First-principles data

When a sheet of TaMoS4 [Pmma] (2 layers) is calculated with HSE06+D3(BJ), the calculated band gap is 0.00 eV. When the (112̄0) rhombohedral K1 N3 surface [No. 166] (10.3 Å film) is calculated with HSE06, the calculated band gap is 4.71 eV. We ran LDA on triclinic ordered Ag₂CdSiSe₀.₅S₀.₅Te₃ [No. 1] (remark: doubtful: the gap is so narrow that the bands may be crossed or inverted) and found that its calculated band gap is 0.05 eV. We ran HSE06 on the (110) cubic Al1 Cl6 Fr2 Na1 surface [No. 225] (14.6 Å film) and found that its calculated band gap is 5.00 eV. We ran HSE06 on tetragonal Mg1 Pt2 Sn1 Sr1 [No. 119] and found that its calculated band gap is 0.00 eV. We ran HSE06 on a (10-10) film of In1 Ru1 Sc1 (about 11 Å thick (on the ordered crystal's own axes), with Cd for the outermost In) and found that its calculated band gap is 0.00 eV. We ran HSE06 on a (100) film of Bi1 Ca1 Pd1 (about 11 Å thick (on the ordered crystal's own axes), with In for the outermost Bi) and found that its calculated band gap is 0.00 eV. When the (100) orthorhombic Co1 Ge1 V1 surface [No. 62] (11.9 Å film) is calculated with HSE06, the calculated band gap is 0.00 eV. We ran HSE06 on the (100) surface of Mg5Sc3 [I4/mmm] (12.6 Å film) and found that its calculated band gap is 0.00 eV. We ran GW (G0W0@r²SCAN) on rhombohedral In1 S1 [No. 166] and found that its calculated band gap is 1.90 eV. In experiments on In1 S1 (β, orthorhombic, Pnnm), the band gap is 2.07 eV (indirect). When a sheet of hexagonal Se1 Te2 [No. 186] (4 layers) is calculated with HSE06+D3(BJ) (remark: doubtful: the gap is so narrow that the bands may be crossed or inverted), the calculated band gap is 0.02 eV. We ran r2SCAN on the (11-20) surface of V2ZnN [R-3m] (5.7 Å film) and found that its calculated band gap is 0.00 eV. When HfSe2I2 [P-1] is calculated with r²SCAN+D3(BJ), the calculated band gap is 1.51 eV. When a (11-20) film of Co2NiSi3 (about 8 Å thick ({110} on the underlying cubic axes)) is calculated with HSE03+SOC, the calculated band gap is 0.00 eV. We ran HSE06 on monoclinic Nb2 Ni7 [No. 12] and found that its calculated band gap is 0.00 eV. We ran r²SCAN+rVV10 on the (100) tetragonal Rh2 Sc1 Si2 surface [No. 139] (3.9 Å film) and found that its calculated band gap is 0.00 eV. We ran PBEsol on tetragonal Ag1 Ca1 In1 Mg1 Se4 [No. 82] and found that its calculated band gap is 1.18 eV. We ran PBEsol+DMFT on monoclinic C4 Fe2 Lu1 Mn2 Sc1 [No. 5] and found that its calculated band gap is 0.00 eV. When the (001) surface of Ti3Cu2O [P4132] (5.0 Å film) is calculated with HSE06, the calculated band gap is 0.00 eV. We ran HSE12 on the (010) surface of Ga4NP2As [Cm] (9.3 Å film) and found that its calculated band gap is 2.09 eV. We ran r²SCAN+rVV10+SOC on the (101) tetragonal Rh4 Sc4 Y5 surface [No. 87] (11.8 Å film) and found that its calculated band gap is 0.00 eV. We ran PBEsol+DMFT on the (101) surface of CoGe2 [I4/mcm] (3.8 Å film) and found that its calculated band gap is 0.00 eV. In the lab, bulk CoGe2 (phase not stated) shows a band gap of 0 eV (metallic, no gap). When a sheet of monoclinic Pt3 Se7 Te1 Ti1 [No. 8] (2 layers) is calculated with HSE06+D3(BJ), the calculated band gap is 0.63 eV. We ran PBEsol on tetragonal Ag1 Cl6 Cs2 Cu1 [No. 139] and found that its calculated band gap is 0.00 eV. We ran LDA on tetragonal Al1 Na1 Se2 [No. 122] and found that its calculated band gap is 2.51 eV. When the (010) orthorhombic Pt6 Zn5 Zr1 surface [No. 65] (12.0 Å film) is calculated with PBEsol, the calculated band gap is 0.00 eV. We ran r2SCAN on the (100) monoclinic Ge1 Pd2 Sc2 surface [No. 15] (8.5 Å film) and found that its calculated band gap is 0.00 eV. When the (100) surface of Fe2PtNi [I-4m2] (7.3 Å film) is calculated with PBEsol, the calculated band gap is 0.00 eV. We ran HSE06 on the (0001) surface of Mg4Pt2Ag [R-3m] (14.2 Å film) and found that its calculated band gap is 0.00 eV. We ran HSE12s on monoclinic As1 Bi2 La8 P3 Te2 [No. 12] and found that its calculated band gap is 0.00 eV. When the (010) orthorhombic Fe1 O3 Sr2 surface [No. 71] (7.6 Å film) is calculated with HISS, the calculated band gap is 2.74 eV. We ran PBEsol on the (100) tetragonal Ba1 Cr1 S2 surface [No. 129] (9.1 Å film) and found that its calculated band gap is 0.00 eV.